First-principles data

Formula, Case, Functional, Remark, Result
"bare, unpassivated (110) In₀.₅Ga₀.₅As", "N atom (bonded to 2 C and Si) of intact adsorbed SiMe2(NMe2)2, coverage 0.69 per nm²", PBEsol ΔSCF on r²SCAN+rVV10 geometries, "its lab check passed, but had no case like this; the alloy is an ordered stand-in", "N 1s binding energy (referenced to the vacuum level of the adsorbate-free surface, calibrated to one measured line) 403.78 eV"
interstitially incorporated W in amorphous HfAl₂O₅, "charge +5, Fermi level at mid-gap, mean over cells' lowest sites", HSE06 on r²SCAN geometries, not checked against measurements; a learned potential made the glass, solution energy relative to a free W atom -5.37 eV
bare Co(0001), "ordered monolayer of the phosphonic acid C12H24F3O3P (R-PO(OH)2 → RPO3H* + ½ H2, R = 12,12,12-trifluorododecyl), 3.17 molecules per nm², 1 per cell", BEEF-vdW on rev-vdW-DF2 geometries, not checked against measurements, "average reaction energy per adsorbate (uncoated surface and gas as reference, negative = favourable) -1.68 eV; φ (uncoated substrate) 5.13 eV"
W_Ga with added H near the a-Al₂O₃/a-InGa₃Zn₂O₈ interface, 0.6 Å into the amorphous InGa3Zn2O8 from interface 1, HSE06 hybrid DFT, one site in one model; includes a wider rearrangement of the stack; an unsure charge correction; the passivant doesn't stay bonded at the defect; its depth differs with its charge; not checked against measurements, "binding energy versus interstitial H 5.5 Å into amorphous InGa₃Zn₂O₈, positive if bound, p-type limit with EF at the a-InGa₃Zn₂O₈ VBM -0.09 eV; Eb (positive if bound) vs. interstitial H 5.5 Å into amorphous InGa₃Zn₂O₈, EF at mid-gap of amorphous InGa₃Zn₂O₈ -0.09 eV; binding energy of H relative to interstitial H at 5.5 Å into the amorphous InGa₃Zn₂O₈, positive for bound, EF at the a-InGa₃Zn₂O₈ CBM -0.09 eV"